First-principles data

Calculations on a free-standing (111) film of 6 cation layers cut from polar orthorhombic (Pca21) ZrO2 (polar axis c, with 1 × (OH⁻ added on the positive face and H⁺ added on the negative face), doped with 2 Al for Zr and 1 O vacancy per 46 Å² cell, dopants in the middle layers) with LDA on r2SCAN+rVV10 geometries (remark: not checked against measurements) yield a solution energy (taking up corundum and giving off monoclinic ZrO2) of 1.303 eV per Al.